First-principles data

HSE06 on r2SCAN geometries gives a Zn atom (bonded to 4 O; 2.70 Å from the defect) at an O vacancy holding one H (charge +1; as H on metal; the missing O was bonded to 1 In, 2 Ga and 1 Zn; nearest metals Ga at 1.7 Å, In at 2.5 Å, Ga at 2.6 Å, Zn at 2.7 Å and Ga at 3.4 Å) in amorphous InGaZnO4 of low density (5.53 g/cm³) (remark: such values missed their lab check; a learned potential made the glass) a quadrupole coupling C_Q of ⁶⁷Zn of -37.3 MHz.